Computed values

Formula  Space group  Theory  Remark  Result
AuCs2F8I  No. 71  r²SCAN  -  mean Cs Bader volume 34.3 Å^3; mean Au Bader volume 16.6 Å^3; mean I Bader volume 25.9 Å^3; mean F Bader volume 15.5 Å^3
Br6Ti2Tl  No. 12  r²SCAN+U+rVV10  -  size of the spin moment per titanium atom with spin-orbit interaction included 1.26 μB; net spin magnetic moment including spin–orbit interaction 3.00 μB per formula unit
Pd7Sn3  C2/m  r²SCAN  -  volume per atom 17 Å^3/atom
La2Si  No. 12  r²SCAN  -  per-atom electron population of the occupied La(5d) states 2.2; occupied La 5d band centre relative to E_F -1.31 eV; per-atom electron population of the occupied La(4f) states 0.1; occupied La 4f band centre relative to E_F -1.09 eV; per-atom electron population of the occupied Si(3p) states 2.9; occupied Si 3p band centre relative to E_F -2.13 eV
BaEuHgTe3  No. 63  r²SCAN+rVV10  -  per-atom electron population of the occupied Ba(5p) states 6.0; occupied Ba 5p band centre relative to E_F -14.57 eV; per-atom electron population of the occupied Eu(5d) states 1.5; per-atom electron population of the occupied Eu(4f) states 6.9; occupied Eu 4f band centre relative to E_F -0.19 eV; per-atom electron population of the occupied Hg(5d) states 9.9
LiAgAt2  P3m1  r²SCAN + SOC  -  r²SCAN bandgap including SOC 1.08 eV
Fe4Si  No. 87  r²SCAN  -  average QTAIM charge of Fe 0.07 e; average QTAIM charge of Si -0.30 e
P2Si2TaTi  No. 99  r²SCAN  -  nearest-neighbour Si–Si distance 2.41 Å; distance between the nearest titanium and phosphorus atoms 2.57 Å; distance between the nearest tantalum and phosphorus atoms 2.61 Å
BaTe3  No. 113  r²SCAN + SOC  -  r²SCAN bandgap including SOC 1.00 eV
La3S2Te2  No. 12  r²SCAN+rVV10  -  volume per atom 34 Å^3/atom
HfMoO6Ta  No. 163  r²SCAN+U  -  per-atom electron population of the occupied Hf(5d) states 1.7; centroid of the occupied Hf 5d PDOS (E_VBM = 0) -4.33 eV; per-atom electron population of the occupied Ta(5d) states 2.3; centroid of the occupied Ta 5d PDOS (E_VBM = 0) -4.78 eV; per-atom electron population of the occupied Mo(4d) states 4.0; centroid of the occupied Mo 4d PDOS (E_VBM = 0) -2.35 eV
MnRhP2  Pmc21  r²SCAN  -  density of states at the Fermi energy 0.38 per eV per atom
Sc4SnGe2  I-42d  r²SCAN  -  computed energy gap 0.0 eV
CsEuF6Rb2  No. 12  r²SCAN  -  energy offset ΔE to the next same-spin valence band 0.00 eV; energy offset to the valence-band maximum of the other spin channel 1.87 eV
C15H10BrFO2S  No. 2  r²SCAN + SOC  -  magnitude of the valence-band spin splitting 0.00 meV; coefficient α of the SOC-induced valence-band spin splitting 0.00 eV Å; CB spin splitting 0.00 meV; conduction-band spin-splitting coefficient α 0.00 eV Å
As12Ba14Sn3  No. 146  r²SCAN+rVV10  -  single-crystal elastic constant C15 0.7 GPa
CuSn2  No. 140  r²SCAN  -  EFG tensor eigenvalue V_zz for Cu -1.68 ×10²¹ V/m²; Cu-site field-gradient asymmetry parameter 0.00; Cu quadrupolar coupling constant C_Q (absolute value) 8.95 MHz; max. NQR freq. (Cu) 4.48 MHz; EFG tensor eigenvalue V_zz for Sn -4.11 ×10²¹ V/m²; Sn-site field-gradient asymmetry parameter 0.22
Y3CoCu  C2/m  r²SCAN  -  formation energy -0.1 eV/atom
CSn2Ti6  No. 164  r²SCAN  -  density of states at the Fermi energy 0.57 per eV per atom
CaHfO6Sc2  No. 146  r²SCAN shifted to the HSE06 gap  -  n_⊥c (λ = 589 nm) 2.00; refractive index for 589 nm light polarised parallel to the c-axis 1.94
Ge3La2Pt4Ti  No. 115  r²SCAN  -  resistivity–mean free path product along the worst axis 76.7 ×10⁻¹⁶ Ω m²
In2SSe2  No. 109  r²SCAN+rVV10  -  average QTAIM charge of In 1.18 e; average QTAIM charge of Se -0.74 e; average QTAIM charge of S -0.87 e
Ca3TbTi4O12  Pm  r²SCAN+U  4f levels left out  net moment of the non-4f electrons 1 μB per formula unit; μ₀M (excl. 4f moments) 0.052 T; percentage spin polarisation at E_F without 4f moments 99
Sb2Si2TaTi  No. 99  r²SCAN  -  average QTAIM charge of Ti 1.26 e; average QTAIM charge of Ta 1.00 e; average QTAIM charge of Si -0.52 e; average QTAIM charge of Sb -0.61 e